Calculated properties

r²SCAN gives Zn2Pt2Zr [I4/mmm] a Zn quadrupolar coupling constant CQ (absolute value) of 9.84 MHz and a highest pure quadrupole resonance frequency of zinc of 2.95 MHz.
r²SCAN+rVV10 gives Cs2TlRuI6 [R-3] an I quadrupolar coupling constant CQ (absolute value) of 855 MHz and a highest pure quadrupole resonance frequency of iodine of 256 MHz.
r²SCAN+U predicts that NaCaPuF6 [P3] has a Ca quadrupolar coupling constant CQ (absolute value) of 0.335 MHz and a highest pure quadrupole resonance frequency of calcium of 0.066 MHz.
r²SCAN gives TaScB4 [P6/mmm] a Ta quadrupolar coupling constant CQ (absolute value) of 444 MHz, a highest pure quadrupole resonance frequency of tantalum of 95.2 MHz, a principal component of the electric field gradient at the boron site of 0.18 ×10²¹ V/m², a (Vxx − Vyy)/Vzz at the B site of 0.00, a B quadrupolar coupling constant CQ (absolute value) of 0.179 MHz and a highest pure quadrupole resonance frequency of boron of 0.090 MHz.
r²SCAN predicts that TiMnCo [Imma] has a Mn quadrupolar coupling constant CQ (absolute value) of 39.3 MHz, a highest pure quadrupole resonance frequency of manganese of 11.7 MHz, a principal component of the electric field gradient at the cobalt site of -6.57 ×10²¹ V/m², a (Vxx − Vyy)/Vzz at the Co site of 0.52, a Co quadrupolar coupling constant CQ (absolute value) of 66.7 MHz and a highest pure quadrupole resonance frequency of cobalt of 13.9 MHz.
r²SCAN+rVV10 predicts that ScLa6Te8 [R-3] has a Sc quadrupolar coupling constant CQ (absolute value) of 8.12 MHz and a highest pure quadrupole resonance frequency of scandium of 1.74 MHz.
r²SCAN gives HfAu4Al2 [R-3m] an Al quadrupolar coupling constant CQ (absolute value) of 3.68 MHz and a highest pure quadrupole resonance frequency of aluminum of 1.10 MHz.
r²SCAN predicts that Al2Ir3Mn [P4/mmm] has an Al quadrupolar coupling constant CQ (absolute value) of 0.612 MHz and a highest pure quadrupole resonance frequency of aluminum of 0.184 MHz.